Calculated properties

HSE06 gives an adjacent Nb-on-Mo and O-on-Se substitution pair in suspended monolayer 2H-MoSe2 (remark: such sites, shapes and spins missed their lab check) a Bader charge of Nb for the defect in charge state -1 of 1.68 e, a minimum O–Nb distance for defect charge -1 of 2.05 angstrom and a Bader charge of O for the defect in charge state -1 of -1.15 e.